DFT (PBEsol) run on Ag-Cu compound Ag3Cu in P-6m2, no. 187 finished: lowest optical phonon at the zone centre (negative if imaginary) = 53.18 cm⁻¹
DFT (PBEsol) run on HfNb2MoC4 (hafnium niobium molybdenum carbide) in C2/m, no. 12, (010) slab, d_slab = 4.7 Å finished: surface energy = 3.37 J/m²
hybrid DFT (HSE06) run on VIrGa in P-62m finished: density of states within about 0.2 eV of the Fermi level = 0.316 states/eV per atom
r2SCAN+SOC run on Au2Pd3Sn2 in C2/m finished: volume = 17.4 Å³ per atom